{"compound": "CrMgF₆(112̄0) slab", "space_group": "P312", "system": "7.2 Å film", "method": "HSE06", "largest atomic spin magnetic moment [μ_B]": 1.833}
{"compound": "Cu₄NiRh(110) slab", "space_group": "P4/mmm", "system": "7.3 Å film", "method": "mBEEF", "remark": "doubtful", "near-Fermi-level density of states (DOS, window half-width ≈ 0.2 eV) [states/eV per atom]": 0.921}
{"compound": "Zn₃HgCd₂Se₆", "space_group": "P3m1", "system": "Sb dopant on a Cd site (site 2 of 2), 25% Sb", "method": "LDA", "remark": "doubtful", "M_tot per cell [μ_B]": 0.301, "largest atomic spin magnetic moment [μ_B]": 0.049}
{"compound": "orthorhombic MnCu₂GeSe₄", "system": "neutral F in an interstitial position, 32-atom cell", "method": "vdW-DF-C09", "M_tot per cell [μ_B]": 19, "largest atomic spin magnetic moment [μ_B]": 4.466}
{"compound": "Ga₅In₃Se₄S₄", "space_group": "Pm", "method": "r2SCAN", "remark": "doubtful: it includes the strain energy of another functional's geometry", "heat of formation [eV atom⁻¹]": -0.71}
{"compound": "Au₅Rb₇O₂", "space_group": "Immm", "system": "neutral Au vacancy (10-fold site), 28-atom cell", "method": "r2SCAN", "remark": "doubtful: a label or description may not fit the structure that was computed", "theoretical E_LUMO − E_HOMO [eV]": 0.000}
{"compound": "AuZr₂Ge₂", "space_group": "P4/mbm", "system": "Ti dopant on a Zr site, 1 in 12", "method": "OFR2", "remark": "doubtful: it includes the strain energy of another functional's geometry", "substitutional energy [eV]": 0.67}
{"compound": "Ru₃TiP₂(010) slab", "space_group": "Pmc2₁", "system": "6.8 Å film", "method": "r²SCAN+D3(BJ)", "theoretical VBM–CBM gap [eV]": 0.00}
{"compound": "bismuth selenide bromide", "system": "S dopant on a Se site in a sheet, 1 in 12", "method": "PBEsol", "remark": "doubtful", "CBM depth below vacuum [eV]": 4.64}
{"compound": "Zr₃HfS₈", "space_group": "R3̄m", "system": "freestanding sheet, 2 layers", "method": "rVV10", "theoretical VBM–CBM gap [eV]": 1.06}
{"compound": "Ni₂PdCo₂(110) slab", "space_group": "I4/mmm", "system": "3.6 Å film", "method": "HSE06", "remark": "doubtful: it includes the strain energy of another functional's geometry", "surface energy σ [J/m²]": 1.47}
{"compound": "Zr2Rh2In", "space_group": "P4/mbm", "method": "PBEsol", "near-Fermi-level density of states (DOS, window half-width ≈ 0.2 eV) [states/eV per atom]": 0.644, "polycrystalline shear modulus in the Voigt-Reuss-Hill approximation [GPa]": 54.81, "VRH Young's modulus [GPa]": 147.2, "single-crystal elastic constant C11 [GPa]": 216.1, "single-crystal elastic constant C12 [GPa]": 127.8, "single-crystal elastic constant C13 [GPa]": 127.4}
{"compound": "cobalt metal(0001) slab", "space_group": "P6/mmm", "system": "8.8 Å film", "method": "PBEsol", "average nearest-neighbour interatomic distance [angstrom]": 2.304, "distance between the top and bottom atomic planes of the slab [angstrom]": 7.038, "minimum atomic pair distance r_min [angstrom]": 2.250}
{"compound": "GaIn₄Hf₂", "space_group": "P4/mbm", "system": "neutral Ga interstitial, 28-atom cell", "method": "PBEsol", "R(589 nm) [%]": 58.31, "k at 589 nm": 3.663, "refractive index at a wavelength of 193 nm": 0.830, "k at 193 nm": 2.575}
{"compound": "PtNiPd₄", "space_group": "P1", "method": "r2SCAN", "net spin moment [μ_B/atom]": 0.45}
{"compound": "Nb₂PtS₄Se₂", "space_group": "C2/m", "method": "r²SCAN+SOC", "remark": "doubtful: it includes the strain energy of another functional's geometry", "heat of formation [eV atom⁻¹]": -0.94}